Simulation summary

- Ni2AuIn (space group P6mm): PET-OMat-S (machine-learned potential) lowest optical phonon at the zone centre (negative if imaginary) 31.46 cm⁻¹
- Cu2NbZr3 (space group P4/mmm), point defect Ta_Nb, substituted fraction x = 1/4: SG4 substitution energy 0.08 eV
- BaFeCoP2 (space group I-4m2): PET-OMat-S (machine-learned potential) elastic constant C44 52.63 GPa, Poisson's ratio (Hill average) 0.218, longitudinal speed of sound in a polycrystal 5.311 km/s, transverse speed of sound in a polycrystal 3.190 km/s, elastic Debye temperature 400.8 K
- WAlO4 (space group C2/m), (110) surface, 4.8 Å film: HSE03 (remark: doubtful: it includes the strain energy of another functional's geometry) surface energy 1.37 J/m²
- ZrCs2Cl4Br2(001) (space group C2/m), 12.2 Å thick layer: HSEsol electron affinity 2.82 eV
- TiWO4(100) (space group P21212), 7.0 Å thick layer: SevenNet-l3i5 (machine-learned potential) surface energy 1.24 J/m²
- Al3GaIn2P6 (space group P3m1), point defect Pb_In (site 1 of 2), substituted fraction x = 1/6: B3PW91 (remark: doubtful) calculated widest gap near the Fermi level 0.844 eV, net spin moment of the cell 0.500 μB, largest spin moment on one atom 0.063 μB
- Pd2Te2SeS (space group P3m1): DFT-LDA calculated band gap 0.00 eV
- CsIF (space group I4/mmm): HSE06 hybrid DFT lattice constant a 4.461 Å, lattice constant c 21.32 Å, density 4.366 g/cm³, mean distance to the nearest neighbour 2.717 Å, shortest distance between two atoms 2.620 Å
- Al4Ir3(0001) (space group R-3m), 13.5 Å thick layer: PET-MAD-S 1.6 (machine-learned potential) surface energy 1.71 J/m²
- AgBaSi (space group P63/mmc): HSE06 hybrid DFT (remark: doubtful: it includes the strain energy of another functional's geometry) formation energy -0.26 eV per atom
- AlAu3Mn2(110) (space group P4mm), 4.8 Å thick layer: optB88-vdW (remark: doubtful: it includes the strain energy of another functional's geometry) surface energy 1.19 J/m²
- Al2FeMn(110) (space group Fm-3m), 8.2 Å thick layer: optPBE-vdW surface energy 1.75 J/m²
- ordered Ge0.5Si0.5C (space group R3m), neutral point defect v_Ge, 28-atom simulation cell, with respect to the elemental phases: r2SCAN+D3(BJ) formation energy 4.46 eV
- silver aluminum selenide(11-20) (space group P3m1), 3.7 Å thick layer: HSE06 hybrid DFT electron affinity 3.07 eV
- AlGa2In3As6 (space group C2): DFT (PBEsol) bulk modulus 62 GPa
- Pt6Rh2Ru (space group C2/m), neutral point defect Ru_Rh, calculated in a cell of 36 atoms: r2SCAN+D3(BJ)-ATM+SOC density of states within about 0.4 eV of the Fermi level 1.342 states/eV per atom
- TaRh2 (space group Pnma): DFT (PBEsol) (remark: doubtful: it relaxed to a cell whose proportions differ from the given one's by over 8%) volume 14.8 Å³ per atom
- NiPt2Fe (space group C2/m): MACE-MPA-0 (machine-learned potential) elastic constant C44 113.9 GPa, Poisson's ratio (Hill average) 0.316, longitudinal speed of sound in a polycrystal 4.721 km/s, transverse speed of sound in a polycrystal 2.449 km/s, elastic Debye temperature 340.3 K
- Al3PtLa2 (space group R-3m), point defect In_Al, substituted fraction x = 1/12: DFT (PBEsol) density of states within about 0.4 eV of the Fermi level 0.595 states/eV per atom
- Sr5O4 (space group I4/m), point defect W_Sr (5-fold site), substituted fraction x = 1/20: r2SCAN meta-GGA net spin moment of the cell 3.997 μB
- RuPdZnGa (space group F-43m), (110) surface, 8.5 Å film: r2SCAN+rVV10 calculated band gap 0.00 eV
- AlRh3Ca2Si4 (space group P-4m2), neutral point defect v_Si (site 1 of 3), calculated in a cell of 30 atoms: r2SCAN meta-GGA mean outward shift of the defect site's first shell of neighbours -0.173 Å, largest shift of a host atom 0.173 Å
- AgAu8Pd2, film, in (110) orientation,, thickness t ≈ 8 Å (ordered-cell indices): DFT (PBEsol) lattice constant a 6.394 Å, lattice constant b 7.534 Å, mean distance to the nearest neighbour 2.763 Å, height between the outermost atoms 7.102 Å